{"compound": "the gas-phase dissociative electron attachment e⁻ + SiHFClI → SiFClI⁻ + H", "method": "CCSD(T)//ωB97X-D3(BJ)", "remark": "not checked against measurements", "thermochemical threshold energy at 0 K [eV]": 0.91}
{"compound": "gas-phase dissociative electron attachment e⁻ + Mo(iPr)F5 → Mo(iPr)F4 + F⁻", "method": "r²SCAN-D4//ωB97X-D3(BJ)", "remark": "not checked against measurements", "thermochemical threshold energy at 0 K [eV]": 0.49}
{"compound": "gas-phase dissociative electron attachment e⁻ + TiCpBr2 → TiCpBr⁻ + Br", "method": "ωB97M-V//ωB97X-D3(BJ)", "remark": "not checked against measurements; a ground state's spin is unsure", "thermochemical threshold energy at 0 K [eV]": 3.04}
{"compound": "gas-phase ion-pair formation e⁻ + CH2=C=O → CH2C⁺ + O⁻ + e⁻", "system": "parent molecule: ketene", "method": "r²SCAN-D4//ωB97X-D3(BJ)", "remark": "not checked against measurements", "thermochemical threshold energy at 0 K [eV]": 17.23}
{"compound": "dissociative attachment process e + COCl2 → O + CCl2⁻ in the gas phase", "method": "r²SCAN-D4//ωB97X-D3(BJ)", "remark": "not checked against measurements", "thermochemical threshold energy at 0 K [eV]": 5.54}
{"compound": "gas-phase ion-pair formation e⁻ + W(OMe)4 → W(OMe)3⁺ + OCH3⁻ + e⁻", "method": "B2GP-PLYP-D3(BJ)//ωB97X-D3(BJ)", "remark": "not checked against measurements", "thermochemical threshold energy at 0 K [eV]": 7.99}
{"compound": "gas-phase dissociative electron attachment e⁻ + InCl(OtBu) → In(OtBu)⁻ + Cl", "method": "r²SCAN-D4//ωB97X-D3(BJ)", "remark": "not checked against measurements", "thermochemical threshold energy at 0 K [eV]": 1.97}
{"compound": "dissociative electron capture by gaseous IrH(CO) to form the IrH⁻ anion and neutral CO", "method": "B2GP-PLYP-D3(BJ)//ωB97X-D3(BJ)", "remark": "not checked against measurements; spin-contaminated", "thermochemical threshold energy at 0 K [eV]": 1.50}